Calculated properties

Within WC, SnZnCuRu [F-43m, #216] is found to have a density of states within about 0.2 eV of the Fermi level of 0.526 states/eV per atom and a mean Fermi velocity of 5.875 10⁵ m/s.

RhPtMo6 [Pm-3, #200] was studied in vdW-DF-C09, where its density of states within about 0.2 eV of the Fermi level equals 1.176 states/eV per atom.

Cu3Au2 [R-3m, #166] was studied in DFT-LDA, where its density of states within about 0.2 eV of the Fermi level equals 0.286 states/eV per atom.

Ag2CaSiSe4 [I-42m, #121] was studied in DFT (PBEsol), where its density of states within about 0.2 eV of the Fermi level equals 0.024 states/eV per atom.

Within HSEsol, A15 V3Ge [Pm-3n] (+3.6% shear strain between [001] and [110]) is found to have a density of states within about 0.2 eV of the Fermi level of 0.868 states/eV per atom, an energy relative to the unstrained cell of 0.658 meV/atom and a shear stress of 1.812 GPa.

Within SOGGA, Ba3MgO [Pm-3m] is found to have a density of states within about 0.2 eV of the Fermi level of 1.011 states/eV per atom, a shear modulus (Hill average) of 13.25 GPa, a Young's modulus (Hill average) of 34.62 GPa, an elastic constant C11 of 39.20 GPa, an elastic constant C12 of 25.13 GPa and an elastic constant C44 of 20.21 GPa.

Within LAK, NiCuN [P4/nmm] (at 12 GPa) is found to have a density of states within about 0.2 eV of the Fermi level of 0.411 states/eV per atom.

Within HISS, Zr3ON [R-3, #148] is found to have a density of states within about 0.2 eV of the Fermi level of 0.353 states/eV per atom.

Pt2CoSi6 [P-3m1, #164] was studied in hybrid DFT (HSE06), where its density of states within about 0.2 eV of the Fermi level equals 0.140 states/eV per atom.

NbW5Ta2 [I4/mmm] (on the lattice of NbW5Mo2) was studied in DFT (PBEsol), where its density of states within about 0.2 eV of the Fermi level equals 0.447 states/eV per atom.

CuAu5 [P4/mmm, #123] was studied in r2SCAN+rVV10, where its density of states within about 0.2 eV of the Fermi level equals 0.255 states/eV per atom.

ScGe2InSe5 [P3m1, #156] (cell parameters taken from ScGe2BiSe5) was studied in DFT (r2SCAN), where its density of states within about 0.2 eV of the Fermi level equals 0.305 states/eV per atom.

In6AgPt [P-6m2, #187] was studied in DFT (PBEsol), where its density of states within about 0.2 eV of the Fermi level equals 0.404 states/eV per atom.

YWO4 [Cmmm] (-1% biaxial strain in the (001) plane) was studied in DFT (r2SCAN), where its density of states within about 0.2 eV of the Fermi level equals 0.399 states/eV per atom, its energy relative to the unstrained cell equals 2.277 meV/atom and its mean in-plane stress, positive in tension equals -2.895 GPa.

Within hybrid DFT (HSE06), ZnRhIrTa [I-4m2, #119] is found to have a density of states within about 0.2 eV of the Fermi level of 0.226 states/eV per atom, a mean Fermi velocity of 8.646 10⁵ m/s, a shear modulus (Hill average) of 109.8 GPa, a Young's modulus (Hill average) of 288.6 GPa, an elastic constant C11 of 344.1 GPa and an elastic constant C12 of 196.9 GPa.

AlCu2Ir [F-43m, #216] was studied in HSE12s, where its density of states within about 0.2 eV of the Fermi level equals 0.266 states/eV per atom, its mean Fermi velocity equals 9.542 10⁵ m/s, its shear modulus (Hill average) equals 34.51 GPa, its Young's modulus (Hill average) equals 97.33 GPa, its elastic constant C11 equals 182.8 GPa and its elastic constant C12 equals 179.4 GPa.